(101) face of α-cristobalite (SiO$_{2}$) bearing 4.9 single silanols (≡Si–OH) per square nanometre, reaction La-O-H* + Sn(NMe2)4 → La-O-Sn(NMe2)3* + HNMe2 (next cycle's ligand exchange; following O-H* + LaCp3 → O-La(C5H5)2* + CpH and then O-La(C5H5)2* + H2O → O-La(C5H5)(OH)* + CpH and then O-La(C5H5)(OH)* + H2O → O-La(OH)2* + CpH; the grafted La is bonded to two O and two OH of the surface), 1.63 nm² cell by rev-vdW-DF2//r2SCAN+rVV10 (remark: r2SCAN+rVV10 missed its lab check on barriers; the reference surface relaxed to a lower form; the starting fragment isn't quite the equation's) → barrier height ΔE‡ referenced to the adsorbed reactant state 0.13 eV, transition-state energy relative to the separated reactants -1.62 eV, reverse activation barrier E$_{a}$,r with respect to the adsorbed products 0.38 eV, overall ΔE‡ including the desorption step (greatest rise from any state to any that follows it) 0.78 eV